DFT results

Formula & Symmetry & Method & Lowest optical-branch frequency at the BZ center (negative for an imaginary mode) [cm⁻¹] & Relative permittivity ε$_{r}$ (electronic contribution, averaged over directions) & κ$_{l}$,avg (300 K) [W/(m K)] & Average lattice thermal conductivity of the isotopically pure crystal at room temperature [W/(m K)] & Directionally averaged long-wavelength refractive index \\
\hline
YScInN$_{3}$ & No. 44 & DFT-PBEsol & 119.8 & 9.530 & 7.916 & 7.919 & 3.087 \\